DFT results

Crystal	Case	Functional	Remark	O K-edge absorption cross section at the 1st of 2 peaks [Mb]	O K-edge XAS peak cross-section (peak 2 of 2) [Mb]
a-InGaZnO$_4$ (cooling rate 270 K/ps)	O atom (neighbours Ga at 1.82 Å (which has 4 O), Ga at 1.86 Å (4 O), Zn at 1.98 Å (5 O); 3.28 Å from the defect) at an O vacancy (charge 0; the missing O was bonded to 2 In and 2 Zn; nearest metals In at 1.4 Å, Zn at 2.0 Å, Zn at 2.0 Å, Zn at 3.3 Å and Ga at 3.3 Å), 1 eV line broadening, absolute energy scale set by the measured peak of ZnO	LAK with a full core hole on r2SCAN geometries	not checked against measurements; a learned potential made the glass; the structure isn't a minimum in HSE06; includes a lasting rearrangement of the glass	1.15	0.97